Calculated properties

Q: What does HSE06 + spin-orbit coupling give for valence-band holes in sulvanite-type Cu<sub>3</sub>NbSe<sub>4</sub>?
A: The 600 K Seebeck coefficient when doped to 1e+18 carriers per cubic centimeter is 642 μV/K, the 600 K Seebeck coefficient when doped to 1e+19 carriers per cubic centimeter is 445 μV/K, the 600 K Seebeck coefficient when doped to 1e+20 carriers per cubic centimeter is 256 μV/K and the 600 K Seebeck coefficient when doped to 1e+21 carriers per cubic centimeter is 106 μV/K.

Task: estimate the r2SCAN + spin-orbit coupling result for holes in BaSnS3 (Pnma) (remark: The undoped crystal's own electrons and holes change the coefficient by 10 μV/K or more up to 10¹⁸ per cm³ at 900 K, and the second set's often at heavier doping and lower temperature too. Those values hang on the gap, and on giving electrons and holes the same relaxation time. r2SCAN usually makes a gap too narrow. HSE06 gives these bands a gap of 1.68 eV).
Answer: 600 K Seebeck coefficient when doped to 1e+18 carriers per cubic centimeter 692 μV/K, 600 K Seebeck coefficient when doped to 1e+19 carriers per cubic centimeter 494 μV/K, 600 K Seebeck coefficient when doped to 1e+20 carriers per cubic centimeter 296 μV/K and 600 K Seebeck coefficient when doped to 1e+21 carriers per cubic centimeter 111 μV/K

Task: estimate the r2SCAN + spin-orbit coupling result for conduction electrons in rhombohedral MgHfF<sub>6</sub> (R-3, No. 148) (remark: The electrons are so heavy that they may hop rather than move in bands, which the calculation assumes).
Answer: 600 K Seebeck coefficient when doped to 1e+18 carriers per cubic centimeter -917 μV/K, 600 K Seebeck coefficient when doped to 1e+19 carriers per cubic centimeter -719 μV/K, 600 K Seebeck coefficient when doped to 1e+20 carriers per cubic centimeter -520 μV/K and 600 K Seebeck coefficient when doped to 1e+21 carriers per cubic centimeter -322 μV/K

Task: estimate the HSE06 + spin-orbit coupling result for holes in BiSbO3 (Pnnm).
Answer: 600 K Seebeck coefficient when doped to 1e+18 carriers per cubic centimeter 785 μV/K, 600 K Seebeck coefficient when doped to 1e+19 carriers per cubic centimeter 587 μV/K, 600 K Seebeck coefficient when doped to 1e+20 carriers per cubic centimeter 389 μV/K and 600 K Seebeck coefficient when doped to 1e+21 carriers per cubic centimeter 198 μV/K

Q: What does r2SCAN + spin-orbit coupling give for valence-band holes in tetragonal ordered Cd<sub>0.5</sub>Zn<sub>0.5</sub>Te (I-42d, No. 122)?
A: The 600 K Seebeck coefficient when doped to 1e+18 carriers per cubic centimeter is 557 μV/K, the 600 K Seebeck coefficient when doped to 1e+19 carriers per cubic centimeter is 360 μV/K, the 600 K Seebeck coefficient when doped to 1e+20 carriers per cubic centimeter is 176 μV/K and the 600 K Seebeck coefficient when doped to 1e+21 carriers per cubic centimeter is 61 μV/K.

Task: estimate the r2SCAN + spin-orbit coupling result for electrons in CaCN2 (R-3m).
Answer: 600 K Seebeck coefficient when doped to 1e+18 carriers per cubic centimeter -524 μV/K, 600 K Seebeck coefficient when doped to 1e+19 carriers per cubic centimeter -328 μV/K, 600 K Seebeck coefficient when doped to 1e+20 carriers per cubic centimeter -149 μV/K and 600 K Seebeck coefficient when doped to 1e+21 carriers per cubic centimeter -80 μV/K

Task: estimate the r2SCAN + spin-orbit coupling result for conduction electrons in monoclinic Ba(N<sub>3</sub>)<sub>2</sub> (P2<sub>1</sub>/m, No. 11).
Answer: 600 K Seebeck coefficient when doped to 1e+18 carriers per cubic centimeter -635 μV/K, 600 K Seebeck coefficient when doped to 1e+19 carriers per cubic centimeter -437 μV/K, 600 K Seebeck coefficient when doped to 1e+20 carriers per cubic centimeter -241 μV/K and 600 K Seebeck coefficient when doped to 1e+21 carriers per cubic centimeter -80 μV/K

Q: What does r2SCAN + spin-orbit coupling give for conduction electrons in tetragonal CaHI (P4/nmm, No. 129)?
A: The 600 K Seebeck coefficient when doped to 1e+18 carriers per cubic centimeter is -570 μV/K, the 600 K Seebeck coefficient when doped to 1e+19 carriers per cubic centimeter is -373 μV/K, the 600 K Seebeck coefficient when doped to 1e+20 carriers per cubic centimeter is -190 μV/K and the 600 K Seebeck coefficient when doped to 1e+21 carriers per cubic centimeter is -83 μV/K.

Task: estimate the r2SCAN + spin-orbit coupling result for conduction electrons in yavapaiite-type BaHf(PO<sub>4</sub>)<sub>2</sub>.
Answer: 600 K Seebeck coefficient when doped to 1e+18 carriers per cubic centimeter -710 μV/K, 600 K Seebeck coefficient when doped to 1e+19 carriers per cubic centimeter -512 μV/K, 600 K Seebeck coefficient when doped to 1e+20 carriers per cubic centimeter -317 μV/K and 600 K Seebeck coefficient when doped to 1e+21 carriers per cubic centimeter -133 μV/K

Task: estimate the HSE06 + spin-orbit coupling result for holes in BaSi(AsO4)2 (C2/m).
Answer: 600 K Seebeck coefficient when doped to 1e+18 carriers per cubic centimeter 762 μV/K, 600 K Seebeck coefficient when doped to 1e+19 carriers per cubic centimeter 563 μV/K, 600 K Seebeck coefficient when doped to 1e+20 carriers per cubic centimeter 365 μV/K and 600 K Seebeck coefficient when doped to 1e+21 carriers per cubic centimeter 168 μV/K

Q: What does HSE06 + spin-orbit coupling give for electrons in pyrite-type PbO2 (Pa-3) (remark: Its coefficient falls faster with doping than any band allows, so the sums have failed)?
A: The 600 K Seebeck coefficient when doped to 1e+18 carriers per cubic centimeter is -21 μV/K, the 600 K Seebeck coefficient when doped to 1e+19 carriers per cubic centimeter is -28 μV/K and the 600 K Seebeck coefficient when doped to 1e+20 carriers per cubic centimeter is -41 μV/K.

Q: What does r2SCAN + spin-orbit coupling give for holes in La4N2Se2S (C2/m) (remark: The undoped crystal's own electrons and holes change the coefficient by 10 μV/K or more up to 10¹⁸ per cm³ at 900 K, and the second set's often at heavier doping and lower temperature too. Those values hang on the gap, and on giving electrons and holes the same relaxation time. r2SCAN usually makes a gap too narrow. HSE06 gives these bands a gap of 1.62 eV)?
A: The 600 K Seebeck coefficient when doped to 1e+18 carriers per cubic centimeter is 585 μV/K, the 600 K Seebeck coefficient when doped to 1e+19 carriers per cubic centimeter is 388 μV/K, the 600 K Seebeck coefficient when doped to 1e+20 carriers per cubic centimeter is 203 μV/K and the 600 K Seebeck coefficient when doped to 1e+21 carriers per cubic centimeter is 81 μV/K.

Q: What does r2SCAN + spin-orbit coupling give for holes in TlCu2TaS4 (Ama2)?
A: The 600 K Seebeck coefficient when doped to 1e+18 carriers per cubic centimeter is 730 μV/K, the 600 K Seebeck coefficient when doped to 1e+19 carriers per cubic centimeter is 532 μV/K, the 600 K Seebeck coefficient when doped to 1e+20 carriers per cubic centimeter is 335 μV/K and the 600 K Seebeck coefficient when doped to 1e+21 carriers per cubic centimeter is 146 μV/K.

Task: estimate the HSE06 + spin-orbit coupling result for valence-band holes in monoclinic Ag<sub>2</sub>HgGeTe<sub>2</sub>Se<sub>2</sub> (C2, No. 5).
Answer: 600 K Seebeck coefficient when doped to 1e+18 carriers per cubic centimeter 483 μV/K, 600 K Seebeck coefficient when doped to 1e+19 carriers per cubic centimeter 351 μV/K, 600 K Seebeck coefficient when doped to 1e+20 carriers per cubic centimeter 190 μV/K and 600 K Seebeck coefficient when doped to 1e+21 carriers per cubic centimeter 93 μV/K

Q: What does r2SCAN + spin-orbit coupling give for conduction electrons in orthorhombic BaSn<sub>2</sub>S<sub>5</sub> (Pccn, No. 56)?
A: The 600 K Seebeck coefficient when doped to 1e+18 carriers per cubic centimeter is -558 μV/K, the 600 K Seebeck coefficient when doped to 1e+19 carriers per cubic centimeter is -364 μV/K, the 600 K Seebeck coefficient when doped to 1e+20 carriers per cubic centimeter is -201 μV/K and the 600 K Seebeck coefficient when doped to 1e+21 carriers per cubic centimeter is -102 μV/K.

Q: What does r2SCAN + spin-orbit coupling give for conduction electrons in tetragonal K<sub>2</sub>PtH<sub>4</sub> (P4<sub>2</sub>/mnm, No. 136)?
A: The 600 K Seebeck coefficient when doped to 1e+18 carriers per cubic centimeter is -688 μV/K, the 600 K Seebeck coefficient when doped to 1e+19 carriers per cubic centimeter is -490 μV/K, the 600 K Seebeck coefficient when doped to 1e+20 carriers per cubic centimeter is -296 μV/K and the 600 K Seebeck coefficient when doped to 1e+21 carriers per cubic centimeter is -123 μV/K.

Q: What does r2SCAN + spin-orbit coupling give for valence-band holes in trigonal RbInW<sub>2</sub>O<sub>8</sub> (P-3m1, No. 164)?
A: The 600 K Seebeck coefficient when doped to 1e+18 carriers per cubic centimeter is 822 μV/K, the 600 K Seebeck coefficient when doped to 1e+19 carriers per cubic centimeter is 623 μV/K, the 600 K Seebeck coefficient when doped to 1e+20 carriers per cubic centimeter is 425 μV/K and the 600 K Seebeck coefficient when doped to 1e+21 carriers per cubic centimeter is 226 μV/K.

Q: What does HSE06 + spin-orbit coupling give for valence-band holes in monoclinic CuAl(SO<sub>4</sub>)<sub>2</sub> (C2/m, No. 12) (remark: The holes are so heavy that they may hop rather than move in bands, which the calculation assumes)?
A: The 600 K Seebeck coefficient when doped to 1e+18 carriers per cubic centimeter is 816 μV/K, the 600 K Seebeck coefficient when doped to 1e+19 carriers per cubic centimeter is 618 μV/K, the 600 K Seebeck coefficient when doped to 1e+20 carriers per cubic centimeter is 419 μV/K and the 600 K Seebeck coefficient when doped to 1e+21 carriers per cubic centimeter is 216 μV/K.

Q: What does HSE06 + spin-orbit coupling give for conduction electrons in FeB-type HfSi?
A: The 600 K Seebeck coefficient when doped to 1e+18 carriers per cubic centimeter is -30 μV/K, the 600 K Seebeck coefficient when doped to 1e+19 carriers per cubic centimeter is -31 μV/K, the 600 K Seebeck coefficient when doped to 1e+20 carriers per cubic centimeter is -33 μV/K and the 600 K Seebeck coefficient when doped to 1e+21 carriers per cubic centimeter is -41 μV/K.

Q: What does r2SCAN + spin-orbit coupling give for valence-band holes in α-KHF<sub>2</sub> (I4/mcm, No. 140) (remark: The holes are so heavy that they may hop rather than move in bands, which the calculation assumes)?
A: The 600 K Seebeck coefficient when doped to 1e+18 carriers per cubic centimeter is 911 μV/K, the 600 K Seebeck coefficient when doped to 1e+19 carriers per cubic centimeter is 713 μV/K, the 600 K Seebeck coefficient when doped to 1e+20 carriers per cubic centimeter is 515 μV/K and the 600 K Seebeck coefficient when doped to 1e+21 carriers per cubic centimeter is 317 μV/K.

Task: estimate the HSE06 + spin-orbit coupling result for electrons in Ba2ZrTiS6 (R-3m).
Answer: 600 K Seebeck coefficient when doped to 1e+18 carriers per cubic centimeter -434 μV/K, 600 K Seebeck coefficient when doped to 1e+19 carriers per cubic centimeter -246 μV/K and 600 K Seebeck coefficient when doped to 1e+20 carriers per cubic centimeter -103 μV/K

Q: What does HSE06 + spin-orbit coupling give for conduction electrons in rhombohedral MgPdF<sub>6</sub> (R-3, No. 148) (remark: The electrons are so heavy that they may hop rather than move in bands, which the calculation assumes)?
A: The 600 K Seebeck coefficient when doped to 1e+18 carriers per cubic centimeter is -842 μV/K, the 600 K Seebeck coefficient when doped to 1e+19 carriers per cubic centimeter is -644 μV/K, the 600 K Seebeck coefficient when doped to 1e+20 carriers per cubic centimeter is -446 μV/K and the 600 K Seebeck coefficient when doped to 1e+21 carriers per cubic centimeter is -247 μV/K.

Task: estimate the HSE06 + spin-orbit coupling result for valence-band holes in monoclinic Ge<sub>3</sub>F<sub>8</sub> (P2<sub>1</sub>/c, No. 14).
Answer: 600 K Seebeck coefficient when doped to 1e+18 carriers per cubic centimeter 740 μV/K, 600 K Seebeck coefficient when doped to 1e+19 carriers per cubic centimeter 541 μV/K, 600 K Seebeck coefficient when doped to 1e+20 carriers per cubic centimeter 344 μV/K and 600 K Seebeck coefficient when doped to 1e+21 carriers per cubic centimeter 156 μV/K

Q: What does r2SCAN + spin-orbit coupling give for valence-band holes in rhombohedral Bi<sub>2</sub>(SO<sub>4</sub>)<sub>3</sub> (R-3, No. 148) (remark: The holes are so heavy that they may hop rather than move in bands, which the calculation assumes)?
A: The 600 K Seebeck coefficient when doped to 1e+18 carriers per cubic centimeter is 816 μV/K, the 600 K Seebeck coefficient when doped to 1e+19 carriers per cubic centimeter is 618 μV/K, the 600 K Seebeck coefficient when doped to 1e+20 carriers per cubic centimeter is 419 μV/K and the 600 K Seebeck coefficient when doped to 1e+21 carriers per cubic centimeter is 217 μV/K.

Q: What does r2SCAN + spin-orbit coupling give for valence-band holes in tetragonal SrPdF<sub>4</sub> (I4/mcm, No. 140) (remark: The undoped crystal's own electrons and holes change the coefficient by 10 μV/K or more up to 10¹⁸ per cm³ at 900 K, and the second set's often at heavier doping and lower temperature too. Those values hang on the gap, and on giving electrons and holes the same relaxation time. r2SCAN usually makes a gap too narrow. HSE06 gives these bands a gap of 3.58 eV; The holes are so heavy that they may hop rather than move in bands, which the calculation assumes)?
A: The 600 K Seebeck coefficient when doped to 1e+18 carriers per cubic centimeter is 841 μV/K, the 600 K Seebeck coefficient when doped to 1e+19 carriers per cubic centimeter is 642 μV/K, the 600 K Seebeck coefficient when doped to 1e+20 carriers per cubic centimeter is 444 μV/K and the 600 K Seebeck coefficient when doped to 1e+21 carriers per cubic centimeter is 242 μV/K.

Q: What does r2SCAN + spin-orbit coupling give for conduction electrons in hexagonal diamond Si (remark: The undoped crystal's own electrons and holes change the coefficient by 10 μV/K or more up to 10¹⁸ per cm³ at 600 K and up to 10¹⁹ at 900 K, and the second set's often at heavier doping and lower temperature too. Those values hang on the gap, and on giving electrons and holes the same relaxation time. r2SCAN usually makes a gap too narrow. HSE06 gives these bands a gap of 0.95 eV)?
A: The 600 K Seebeck coefficient when doped to 1e+18 carriers per cubic centimeter is -583 μV/K, the 600 K Seebeck coefficient when doped to 1e+19 carriers per cubic centimeter is -411 μV/K, the 600 K Seebeck coefficient when doped to 1e+20 carriers per cubic centimeter is -225 μV/K and the 600 K Seebeck coefficient when doped to 1e+21 carriers per cubic centimeter is -97 μV/K.

Q: What does HSE06 + spin-orbit coupling give for conduction electrons in cubic LiTaO<sub>3</sub> (P2<sub>1</sub>3, No. 198)?
A: The 600 K Seebeck coefficient when doped to 1e+18 carriers per cubic centimeter is -784 μV/K, the 600 K Seebeck coefficient when doped to 1e+19 carriers per cubic centimeter is -586 μV/K, the 600 K Seebeck coefficient when doped to 1e+20 carriers per cubic centimeter is -388 μV/K and the 600 K Seebeck coefficient when doped to 1e+21 carriers per cubic centimeter is -196 μV/K.

Task: estimate the r2SCAN + spin-orbit coupling result for conduction electrons in monoclinic Pb<sub>2</sub>O<sub>3</sub> (P2<sub>1</sub>/c, No. 14).
Answer: 600 K Seebeck coefficient when doped to 1e+18 carriers per cubic centimeter -684 μV/K, 600 K Seebeck coefficient when doped to 1e+19 carriers per cubic centimeter -486 μV/K, 600 K Seebeck coefficient when doped to 1e+20 carriers per cubic centimeter -288 μV/K and 600 K Seebeck coefficient when doped to 1e+21 carriers per cubic centimeter -97 μV/K

Task: estimate the r2SCAN + spin-orbit coupling result for conduction electrons in monoclinic C<sub>2</sub>H<sub>10</sub>Ce<sub>2</sub>F<sub>10</sub>N<sub>2</sub> (C2/c, No. 15) (remark: The electrons are so heavy that they may hop rather than move in bands, which the calculation assumes).
Answer: 600 K Seebeck coefficient when doped to 1e+18 carriers per cubic centimeter -884 μV/K, 600 K Seebeck coefficient when doped to 1e+19 carriers per cubic centimeter -686 μV/K, 600 K Seebeck coefficient when doped to 1e+20 carriers per cubic centimeter -487 μV/K and 600 K Seebeck coefficient when doped to 1e+21 carriers per cubic centimeter -289 μV/K

Task: estimate the HSE06 + spin-orbit coupling result for electrons in Ca3AsP (P21/c).
Answer: 600 K Seebeck coefficient when doped to 1e+18 carriers per cubic centimeter -504 μV/K, 600 K Seebeck coefficient when doped to 1e+19 carriers per cubic centimeter -315 μV/K, 600 K Seebeck coefficient when doped to 1e+20 carriers per cubic centimeter -176 μV/K and 600 K Seebeck coefficient when doped to 1e+21 carriers per cubic centimeter -91 μV/K

Task: estimate the HSE06 + spin-orbit coupling result for valence-band holes in orthorhombic Cs<sub>2</sub>SnAs<sub>2</sub> (Ibam, No. 72).
Answer: 600 K Seebeck coefficient when doped to 1e+18 carriers per cubic centimeter 617 μV/K, 600 K Seebeck coefficient when doped to 1e+19 carriers per cubic centimeter 420 μV/K, 600 K Seebeck coefficient when doped to 1e+20 carriers per cubic centimeter 234 μV/K and 600 K Seebeck coefficient when doped to 1e+21 carriers per cubic centimeter 103 μV/K

Task: estimate the r2SCAN + spin-orbit coupling result for valence-band holes in rhombohedral Tl<sub>2</sub>Sr(SeO<sub>4</sub>)<sub>2</sub> (R-3m, No. 166).
Answer: 600 K Seebeck coefficient when doped to 1e+18 carriers per cubic centimeter 847 μV/K, 600 K Seebeck coefficient when doped to 1e+19 carriers per cubic centimeter 649 μV/K, 600 K Seebeck coefficient when doped to 1e+20 carriers per cubic centimeter 450 μV/K and 600 K Seebeck coefficient when doped to 1e+21 carriers per cubic centimeter 252 μV/K